Computed values

We ran r2SCAN+rVV10 on 1T-PtS₂ and found that its surface sulfur vacancy formation energy is 2.01 eV.
When monoclinic Bi₃AsS₆ in P2₁/m, monoclinic is calculated with r2SCAN+rVV10, the surface sulfur vacancy formation energy is 1.22 eV.
When beta-GaS (element: S) is calculated with r2SCAN, the surface sulfur vacancy formation energy is 3.27 eV.